formula  functional  remark  result
Si0.83La0.17Ox glass  r²SCAN+rVV10  a learned potential made the glass  specific heat capacity in the harmonic approximation at 500 K 0.749 J/(g K); specific heat capacity in the harmonic approximation at 600 K 0.794 J/(g K)
hafnium yttrium aluminum lanthanum oxynitride glass (Hf0.48Y0.2Al0.17La0.15O0.696N0.696)  r²SCAN+rVV10  a learned potential made the glass  specific heat capacity in the harmonic approximation at 100 K 0.134 J/(g K); specific heat capacity in the harmonic approximation at 150 K 0.194 J/(g K); specific heat capacity in the harmonic approximation at 200 K 0.242 J/(g K); specific heat capacity in the harmonic approximation at 250 K 0.277 J/(g K); specific heat capacity in the harmonic approximation at 300 K 0.304 J/(g K); specific heat capacity in the harmonic approximation at 400 K 0.337 J/(g K)
Co0.62Cr0.2Si0.18 glass  DFT-r2SCAN  a learned potential made the glass; some cells are partly ordered  specific heat capacity in the harmonic approximation at 100 K 0.239 J/(g K); specific heat capacity in the harmonic approximation at 150 K 0.334 J/(g K); specific heat capacity in the harmonic approximation at 200 K 0.385 J/(g K); specific heat capacity in the harmonic approximation at 250 K 0.415 J/(g K); specific heat capacity in the harmonic approximation at 300 K 0.433 J/(g K); specific heat capacity in the harmonic approximation at 400 K 0.452 J/(g K)
Cu0.25Nb0.188Ni0.188Ti0.188Zr0.188 glass  DFT-r2SCAN  a learned potential made the glass  specific heat capacity in the harmonic approximation at 100 K 0.228 J/(g K); specific heat capacity in the harmonic approximation at 150 K 0.286 J/(g K); specific heat capacity in the harmonic approximation at 200 K 0.313 J/(g K); specific heat capacity in the harmonic approximation at 250 K 0.326 J/(g K); specific heat capacity in the harmonic approximation at 300 K 0.335 J/(g K); specific heat capacity in the harmonic approximation at 400 K 0.343 J/(g K)
amorphous Ta61Ge39 oxide  r²SCAN+rVV10  a learned potential made the glass  specific heat capacity in the harmonic approximation at 500 K 0.408 J/(g K); specific heat capacity in the harmonic approximation at 600 K 0.424 J/(g K)
amorphous Ge29Sb7Te64  r²SCAN+rVV10  a learned potential made the glass  specific heat capacity in the harmonic approximation at 100 K 0.180 J/(g K); specific heat capacity in the harmonic approximation at 150 K 0.201 J/(g K); specific heat capacity in the harmonic approximation at 200 K 0.211 J/(g K); specific heat capacity in the harmonic approximation at 250 K 0.215 J/(g K); specific heat capacity in the harmonic approximation at 300 K 0.218 J/(g K); specific heat capacity in the harmonic approximation at 400 K 0.221 J/(g K)
amorphous N36C35Si29 at 2.783 g/cm³  r²SCAN+rVV10  a learned potential made the glass  specific heat capacity in the harmonic approximation at 100 K 0.153 J/(g K); specific heat capacity in the harmonic approximation at 150 K 0.310 J/(g K); specific heat capacity in the harmonic approximation at 200 K 0.465 J/(g K); specific heat capacity in the harmonic approximation at 250 K 0.606 J/(g K); specific heat capacity in the harmonic approximation at 300 K 0.727 J/(g K); specific heat capacity in the harmonic approximation at 400 K 0.916 J/(g K)
amorphous Zr56Ti23Al21 oxide  r²SCAN+rVV10  a learned potential made the glass  specific heat capacity in the harmonic approximation at 100 K 0.192 J/(g K); specific heat capacity in the harmonic approximation at 150 K 0.312 J/(g K); specific heat capacity in the harmonic approximation at 200 K 0.409 J/(g K); specific heat capacity in the harmonic approximation at 250 K 0.482 J/(g K); specific heat capacity in the harmonic approximation at 300 K 0.537 J/(g K); specific heat capacity in the harmonic approximation at 400 K 0.607 J/(g K)